[r2SCAN+rVV10] Hf2SSe3 [P-1]: harmonic mean of the directional hole effective masses = 0.300 m₀
[r2SCAN+D3(BJ)] Pt2S7SnTeTi [Cm]: harmonic mean of the directional hole effective masses = 0.619 m₀, ΔH_mix relative to Sn2Pt2S7Te (Cm) and Ti2Pt2S7Te (Cm) = 17.58 meV atom⁻¹
[r2SCAN+SOC] AlBGa2N4 [R3m]: harmonic mean of the directional hole effective masses = 0.553 m₀
[PBEsol] CsMgAuSe2 [P2/c] (remark: doubtful: it relaxed to a cell whose proportions differ from the given one's by over 8%): harmonic mean of the directional hole effective masses = 0.464 m₀, G_Hill = 9.91 GPa, isotropic Young's modulus in the Voigt–Reuss–Hill (VRH) scheme = 25.82 GPa, Poisson's ratio from the Hill-averaged bulk and shear moduli = 0.303, vL (polycrystal) = 2.436 km s⁻¹